First-principles data

- Sn2HfS4Se2 in Cm, 2D form, 2 ML: LDA (remark: doubtful) electron affinity 6.12 eV
- Bi2Te2Se in R3m, 2D form, 1L nanosheet: PBE+D3 (remark: doubtful) electron affinity 4.68 eV
- Ga5PAs2Sb2(100) surface in Imm2, slab thickness = 6.3 Å: PBE electron affinity 4.58 eV
- KO4Cl(001) surface in Pnma, slab thickness = 10.9 Å: HSE06@PBE electron affinity 1.17 eV
- cubic AlSb(110) surface, slab thickness = 4.4 Å: r2SCAN electron affinity 3.65 eV [observed: electron affinity 3.6 eV (single crystal, (110) face, 300 K)]
- zuktamrurite (FeP2), (010)-oriented surface, slab thickness = 16.9 Å: PBE (remark: doubtful) electron affinity 5.16 eV
- t-ZrO2(100) surface, slab thickness = 8.9 Å: optB88-vdW electron affinity 2.60 eV [observed: ZrO2 (phase not stated): electron affinity 2.5 eV]
- alpha-SnO, 2D form, 1L nanosheet: BLYP electron affinity 2.08 eV [observed: SnO (P4/nmm): electron affinity 3.8 eV (printed film about 4 nm thick, UPS)]
- VNbO5(010) surface in Cm, slab thickness = 5.5 Å: r²SCAN+rVV10 electron affinity 4.79 eV
- SnPtS4 in C2/m, sheet, 1 layer: r2SCAN electron affinity 4.95 eV
- rock-salt KF(001) surface, slab thickness = 16.0 Å: WC electron affinity 0.68 eV
- SrCaPCl in P4/mmm, (110) surface, 9.1 Å film: rSCAN electron affinity 2.43 eV
- α-quartz SiO2 in P3221, (0001) surface, 9.1 Å film: MS2 electron affinity 4.47 eV [observed: SiO2 (amorphous): electron affinity 0.9 eV (298 K)]
- BP in P63/mmc, sheet, 2 layers: LDA electron affinity 5.08 eV
- tolbachite (CuCl2), 2D form, 3 ML: PBE+D3(BJ) electron affinity 6.49 eV
- ordered AlP0.4As0.6(11-20) surface in R3m, slab thickness = 5.9 Å: PBEsol electron affinity 5.19 eV
- Al2CO(11-20) surface in R3m, slab thickness = 8.1 Å: PBE electron affinity 4.67 eV
- BeCdSeTe(11-20) surface in P3m1, slab thickness = 8.3 Å: PBE0@PBE electron affinity 3.24 eV
- AlGaIn2N4(11-20) surface in P3m1, slab thickness = 8.4 Å: r²SCAN+D3(BJ) electron affinity 4.41 eV
- SnPbSSe(11-20) surface in R3m, slab thickness = 6.3 Å: PBE0@PBE electron affinity 3.53 eV
- PtPdSe4 in P21/c, (010) surface, 8.9 Å film: PBEsol electron affinity 4.48 eV
- PbTe, sheet: PBEsol electron affinity 3.37 eV
- Sb4SSe2Te3 in Cm, 2D form, 2 ML: HSE06@PBE (remark: doubtful) electron affinity 4.11 eV
- ordered Mg0.5Zn0.5O(11-20) surface in P3m1, slab thickness = 9.8 Å: HSE06@PBE electron affinity 3.34 eV
- SnO2(0001) surface in P3221, slab thickness = 10.4 Å: PBEsol electron affinity 5.63 eV [observed: SnO2 (P42/mnm): electron affinity 4.8 eV]
- AlLiO2(001) surface in P41212, slab thickness = 7.8 Å: HSE06@PBE electron affinity 2.17 eV
- Sn2SeTe in C2/m, sheet, 1 layer: r²SCAN+rVV10 electron affinity 3.39 eV
- ordered In0.5Ga0.5P(110) surface in Pmn21, slab thickness = 7.1 Å: PBEsol electron affinity 3.47 eV
- Pt2Sn2Se7S, 2D form: rev-vdW-DF2 (remark: doubtful) electron affinity 4.93 eV
- YAlO3 in R-3c, (11-20) surface, 10.6 Å film: RPBE electron affinity 2.13 eV
- chalcopyrite Ga0.5Al0.5P(110) surface, slab thickness = 5.8 Å: PBE electron affinity 5.10 eV
- InAuAsCl(100) surface in Pmn21, slab thickness = 8.1 Å: PBE electron affinity 4.91 eV